Formula  Space group  Case  Functional  Remark  Result
MgInCl5  Immm  -  MS2  doubtful  directionally averaged hole effective mass (harmonic mean) 2.022 m_e
FrAgSnCl₂F₄  C2  +1.6% biaxial strain in (001), no Poisson relaxation  r²SCAN  -  average electron effective mass 0.62 m_e
Zn₂Ga₂N₂SO  Pm  -  SevenNet-l3i5 (machine-learned potential)  -  volume 13.8 Å³ per atom
Y5NiSe4  I4/m  -  vdW-DF3-opt2  -  density of states N(E) averaged over approximately EF ± 0.2 eV 0.679 states/eV per atom